Computed values

compound	space group	experimental value	theory	formation energy [eV/atom]
Zr6N	P-31m, trigonal	-	r2SCAN	-0.57
Ra2Ba2O(O2)3	Pmma, orthorhombic	-	r2SCAN+rVV10	-2.20
Zn2NiO4	P4_122, tetragonal	-	r2SCAN+U	-1.31
KLa3SnTe3	P2_1/m, monoclinic	-	r2SCAN+rVV10	-1.57
In2(CN2)3	P6_322, hexagonal	-	r2SCAN	-0.04
GdAs31Te16Se32	Cm	-	r2SCAN+rVV10	-0.14
Mn4Po3Se	I-42m	-	r2SCAN	-0.45
Er3ZnN	Pnma, orthorhombic	-	r2SCAN	-1.03
CsK3Si2As4	C2/m	-	r2SCAN+rVV10	-0.59
Sr3Ag9S8	R3m, rhombohedral	-	r2SCAN	-0.79
B1 TiC	-	formation enthalpy = -183.4 kJ/mol (298 K)	PBEsol	-0.91
LiWO2	P-1, triclinic	-	r2SCAN	-1.96
TiSn27O42	R3, rhombohedral	-	rev-vdW-DF2	-1.65
Ti15TeO32	Cm	-	r2SCAN	-3.15
ScPtSn	F-43m	-	r2SCAN	-1.11
Fe2CrO4	Imma	-	r2SCAN+U	-1.90